First-principles data

crystal	symmetry	case	theory	r2SCAN energy change on adsorption of CH<sub>4</sub> without dissociation [eV]
Ba<sub>2</sub>MgTe<sub>3</sub>(101) surface	No. 62	-	r2SCAN	-0.16
Pr<sub>2</sub>C<sub>2</sub>I(100) surface	No. 15	-	r2SCAN	-0.23
Ba<sub>9</sub>Nb<sub>10</sub>O<sub>30</sub>(001) surface	No. 2	-	r2SCAN	-0.25
CuGeAsTe(112) surface	No. 24	-	r2SCAN	-0.05
LuThRh<sub>8</sub>B<sub>8</sub>(001) surface	No. 115	-	r2SCAN	-0.24
YbAgAl2	R-3m	(0001) surface	r2SCAN	-0.15
AgCd2InS4	Cm	(010) surface	r2SCAN	-0.15
HfVAs	I4/mmm	(112) surface	r2SCAN	-0.20
NiCoCr<sub>4</sub>S<sub>8</sub>(310) surface	No. 216	-	r2SCAN	-0.17
ThScRh8B8	P-4m2	(001) surface	r2SCAN	-0.23
Nb3O	R-3c	(10-14) surface	r2SCAN	-0.21
CaTa<sub>2</sub>Ir<sub>2</sub>(001) surface	No. 139	-	r2SCAN	-0.15
Ca<sub>3</sub>AlAs<sub>3</sub>(100) surface	No. 62	-	r2SCAN	-0.17
SrZr<sub>3</sub>N<sub>4</sub>(100) surface	No. 139	-	r2SCAN	-0.12
Cu<sub>2</sub>InGaS<sub>4</sub>(102) surface	No. 121	-	r2SCAN	-0.13
Bi<sub>5</sub>AlGeO<sub>12</sub>(100) surface	No. 5	-	r2SCAN	-0.13
Y5Mg24	I-43m	(110) surface	r2SCAN	-0.23
Zr<sub>2</sub>Zn<sub>3</sub>Ga(0001) surface	No. 166	-	r2SCAN	-0.26
Nd2Ir2O7	Fd-3m	(111) surface	r2SCAN	-0.26
Zr<sub>5</sub>Sn<sub>3</sub>Si(0001) surface	No. 193	-	r2SCAN	-0.32
MgZr<sub>3</sub>N<sub>4</sub>(100) surface	No. 139	-	r2SCAN	-0.12
Ca<sub>5</sub>Al<sub>2</sub>Sb<sub>6</sub>(041) surface	No. 55	-	r2SCAN	-0.21
AcMg3Zn2	P6/mmm	(10-10) surface	r2SCAN	-0.12
Y<sub>2</sub>Ag(110) surface	No. 139	-	r2SCAN	-0.06